Task: estimate the OFR2 result for Hf4N3 (I4/mmm) (on the lattice of Nb4N3).
Answer: calculated band gap 0.0 eV

Task: estimate the MS-B86bl result for InBN2 (P-4m2) (at 3 GPa).
Answer: calculated band gap 0.9 eV

Task: estimate the revPBE0 result for Sn4PbSeTe4 (Cm).
Answer: calculated band gap 1.2 eV

Task: estimate the vdW-DF-C09 result for PtNiS4 (P2/m) (remark: doubtful: it relaxed to a cell whose proportions differ from the given one's by over 8%).
Answer: calculated band gap 0.0 eV

Task: estimate the PBEsol+DMFT result for Zr4Cr (R-3m).
Answer: calculated band gap 0.0 eV

Q: What does HSE12s give for NaScPb2O6 (R3) (+1% biaxial strain in the (10-10) plane)?
A: The calculated band gap is 2.0 eV.

Task: estimate the HSE06 result for Ga3AlN3As (Pm).
Answer: calculated band gap 0.0 eV

Q: What does PBEsol+D3(BJ) give for Ba3SeTe2 (P-3m1)?
A: The calculated band gap is 1.5 eV.